At the r²SCAN+rVV10 level, bis(ethylcyclopentadienyl)ruthenium adsorbed on a full inhibitor layer of trimethoxy(propyl)silane (bound by Si(nPr)(OMe)3 → SiC6H15O3* + ½ H2; 1.9 per nm²) on clean Ru(0001) (1.57 nm² cell) shows a d(H_mol···O_inh), shortest of 2.28 Å, a height of the precursor Ru atom above the topmost heavy atom of the undisturbed layer of 2.0 Å and a net Bader charge of the adsorbed molecule of 0.00 e.
According to r²SCAN+rVV10, trichloro(cyclopentadienyl)hafnium adsorbed on a full inhibitor layer of acetic acid (bound by AcOH → C2H3O2* + ½ H2; 7.4 per nm²) on clean W(110) (1.48 nm² cell) has a d(H_mol···O_inh), shortest of 2.20 Å, a height of the precursor Hf atom above the topmost heavy atom of the undisturbed layer of 4.0 Å and a net Bader charge of the adsorbed molecule of -0.01 e.